First-principles data

Crystal & Space group & Case & Functional & Remark & Result \\
\hline
Al$_{4}$Ca$_{2}$Ga$_{3}$Zn & P$\bar{4}$m2, tetragonal & Cu replacing Ga (4-fold site), 1-in-12 replacement & HISS & doubtful & N(E) within ~0.4 eV of E$_{F}$ 0.172 states/eV per atom \\
Pt$_{4}$S$_{3}$Se$_{7}$Ti & P3m1, trigonal & neutral Se-site vacancy (site 1 of 7), periodic cell with 45 atoms & r²SCAN+D3(BJ) & doubtful: the average over energy may be far from the value at the Fermi level itself, and can even change the other way & N(E) within ~0.4 eV of E$_{F}$ 0.247 states/eV per atom \\
Cu$_{8}$Mg$_{3}$Zr & P3m1, trigonal & Fe replacing Cu (site 1 of 4), 1-in-24 replacement & DFT-LDA & - & N(E) within ~0.4 eV of E$_{F}$ 0.500 states/eV per atom; spin polarization near E$_{F}$ -11.92 %; net spin magnetic moment per cell 2.758 μ_B; highest spin magnetic moment among all atomic sites 2.401 μ_B \\
AsGa$_{4}$N$_{3}$ & Pmn2$_{1}$, orthorhombic & - & SG4 & doubtful & N(E) within ~0.4 eV of E$_{F}$ 0.120 states/eV per atom \\
GeNi$_{2}$PdPtSi & P2$_{1}$/m, monoclinic & - & GGA-PBEsol & - & N(E) within ~0.4 eV of E$_{F}$ 0.237 states/eV per atom; excess enthalpy over a mechanical mixture of P21/m PdPtNi$_{2}$Ge$_{2}$ and P21/m PdPtNi$_{2}$Si$_{2}$ -0.696 meV atom⁻¹ \\
HfRhGe & P31m & Ga substituting for Ge (next to 3 Hf and 6 Rh), 1 in 9 & rVV10 & - & N(E) within ~0.4 eV of E$_{F}$ 0.592 states/eV per atom \\
Ag$_{4}$AlZn$_{2}$ & Cmmm, orthorhombic & neutral Zn-on-Al antisite, periodic cell with 28 atoms & GGA-PBEsol & doubtful & N(E) within ~0.4 eV of E$_{F}$ 0.285 states/eV per atom \\
NW & I4$_{1}$md, tetragonal & - & HSE & - & N(E) within ~0.4 eV of E$_{F}$ 0.306 states/eV per atom \\
anti-ThCr2Si2-type BiLa$_{2}$O$_{2}$ & - & neutral Bi-site vacancy, periodic cell with 25 atoms & r²SCAN & - & N(E) within ~0.4 eV of E$_{F}$ 0.219 states/eV per atom \\
Ba2LuWO6 & Fm-3m & Y substituting for Lu, 1 in 4 & r²SCAN+SOC & - & N(E) within ~0.4 eV of E$_{F}$ 0.321 states/eV per atom \\
In$_{2}$MnZr$_{6}$ & P$\bar{6}$2m, hexagonal & neutral Zr interstitial, periodic cell with 27 atoms & HSE12s & - & N(E) within ~0.4 eV of E$_{F}$ 0.770 states/eV per atom \\
Ir$_{5}$Pd & P$\bar{3}$m1, trigonal & Pt replacing Pd, dopant: Pt, 25% & AM05 & - & N(E) within ~0.4 eV of E$_{F}$ 1.004 states/eV per atom \\
Fe$_{5}$Ni & P$\bar{1}$, triclinic & - & HSE & - & N(E) within ~0.4 eV of E$_{F}$ 0.321 states/eV per atom; spin polarization near E$_{F}$ -28.72 %; highest spin magnetic moment among all atomic sites 3.125 μ_B \\
Al$_{2}$Cu$_{4}$ScTi & Fddd, orthorhombic & neutral Sc-on-Al antisite, periodic cell with 32 atoms & r²SCAN & - & N(E) within ~0.4 eV of E$_{F}$ 0.378 states/eV per atom \\
Mo$_{5}$Ta$_{2}$ & R$\bar{3}$m, rhombohedral & neutral Mo-site vacancy (next to 2 Mo and 6 Ta), periodic cell with 28 atoms & HSE & - & N(E) within ~0.4 eV of E$_{F}$ 0.469 states/eV per atom \\
Mo$_{3}$Nb$_{2}$ & P4/mmm, tetragonal & - & BEEF-vdW & - & N(E) within ~0.4 eV of E$_{F}$ 0.633 states/eV per atom \\
BaMg$_{6}$Zn$_{4}$ & P$\bar{6}$m2, hexagonal & neutral Mg-site vacancy (11-fold site), periodic cell with 33 atoms & OFR2 & - & N(E) within ~0.4 eV of E$_{F}$ 0.450 states/eV per atom \\
Ag$_{3}$AuIn & R3m, rhombohedral & Pb replacing In, 1-in-7 replacement & r²SCAN & - & N(E) within ~0.4 eV of E$_{F}$ 0.285 states/eV per atom \\
Y2Pd5Si2 & P4/mmm & Ge substituting for Si, 1 in 8 & HSE & - & N(E) within ~0.4 eV of E$_{F}$ 0.257 states/eV per atom \\
AlPt$_{2}$ & I4/mmm, tetragonal & neutral O at an interstitial site, periodic cell with 27 atoms & DFT-LDA & - & N(E) within ~0.4 eV of E$_{F}$ 0.352 states/eV per atom \\
AgPd$_{5}$Y$_{2}$ & I4/mmm, tetragonal & - & r²SCAN & - & N(E) within ~0.4 eV of E$_{F}$ 0.167 states/eV per atom \\
C$_{4}$Nb$_{3}$Ti$_{5}$ & Cm, monoclinic & neutral Ti-site vacancy (site 1 of 4), periodic cell with 24 atoms & GGA-PBEsol & - & N(E) within ~0.4 eV of E$_{F}$ 0.622 states/eV per atom \\
In$_{3}$Se$_{2}$ & R$\bar{3}$m, rhombohedral & - & TASK & - & N(E) within ~0.4 eV of E$_{F}$ 0.229 states/eV per atom \\
Hf$_{6}$HgPb$_{2}$ & P$\bar{6}$2m, hexagonal & - & HISS & - & N(E) within ~0.4 eV of E$_{F}$ 0.485 states/eV per atom \\